a stack of 3 MoSe2 monolayers arranged AbA, BcB, CaC from bottom to top (sites lettered from the bottom, anions in capitals, doped by two symmetric gates, carriers at 300 K, atoms held fixed) was studied in rev-vdW-DF2 with spin-orbit coupling (remark: not checked against measurements), where its carrier fraction in layer 1 (counted from the bottom) at 1×10¹³ cm⁻² electron doping equals 0.37, its carrier fraction in layer 2 (counted from the bottom) at 1×10¹³ cm⁻² electron doping equals 0.44, its carrier fraction in layer 3 (counted from the bottom) at 1×10¹³ cm⁻² electron doping equals 0.18, its carrier fraction in layer 1 (counted from the bottom) at 3×10¹³ cm⁻² electron doping equals 0.37, its carrier fraction in layer 2 (counted from the bottom) at 3×10¹³ cm⁻² electron doping equals 0.41 and its carrier fraction in layer 3 (counted from the bottom) at 3×10¹³ cm⁻² electron doping equals 0.22.